DFT results

formula	symmetry	system	theory	remark	result
PtCu<sub>8</sub>	I4/mmm, tetragonal	-	PET-MAD-S 1.6 (machine-learned potential)	-	volume per atom 12 Å³/atom
Ag<sub>2</sub>TeS	Pc, monoclinic	neutral Ag vacancy (V<sub>Ag</sub>) (next to 3 Ag, 1 S and 2 Te), 32-atom cell	r2SCAN	-	average outward movement of the atoms coordinating the defect site -0.089 Å; maximum atomic displacement in the host lattice 0.905 Å
Zn2In3AlO8	R-3m	Cd substituting for In, 1 in 6	PBEsol	-	net spin magnetisation per cell 1 μB; max. atomic spin moment m<sub>s</sub> 0.141 μB
YIrZn	Cmcm, orthorhombic	(100) face, 6.2 Å film	LDA	-	calculated electronic band gap 0.0 eV
Y<sub>2</sub>Ge<sub>3</sub>	Immm, orthorhombic	neutral Ge vacancy (V<sub>Ge</sub>) (9-fold site), 25-atom cell	LDA	-	density of states within about 0.4 eV of the Fermi energy 0.391 states/eV per atom
Ag<sub>6</sub>SiSO<sub>8</sub>	I4<sub>1</sub>/amd, tetragonal	Zr-for-Ag substitution (Zr<sub>Ag</sub>) (5-fold site), 1 in 12	LDA	doubtful: it includes the strain energy of another functional's geometry	substitutional energy -4.5 eV
AgBa6N	R-3, #148	neutral H_i, 32-atom simulation cell	GAM	-	density of states within about 0.4 eV of the Fermi energy 1.081 states/eV per atom
Bi<sub>3</sub>SbSe<sub>3</sub>Te<sub>3</sub>	Cm, monoclinic	-	r2SCAN+D3(BJ)	-	lattice constant a 7.340 Å; b-axis lattice constant 4.237 Å; lattice parameter c 20.33 Å
2H-indium arsenide	-	Y-for-In substitution (Y<sub>In</sub>), 1 in 18	PBEsol	-	calculated E<sub>LUMO</sub> − E<sub>HOMO</sub> 0.000 eV
Co<sub>2</sub>ZnAl<sub>3</sub>	P4/mmm, tetragonal	-	optB86b-vdW	-	magnetic moment 0.1 μB/atom
K2RbH2F	I4/mmm, #139	(110) surface plane, film thickness 11.2 Å	HSE06	-	calculated electronic band gap 3.7 eV
Zn<sub>2</sub>TeS	P-4m2, tetragonal	-	PBEsol	-	ρ 5.162 g/cm³; average nearest-neighbor distance 2.428 Å; average distance d<sub>avg</sub> from S to the 4 nearest atoms 2.376 Å; average distance d<sub>avg</sub> from Te to the 4 nearest atoms 2.584 Å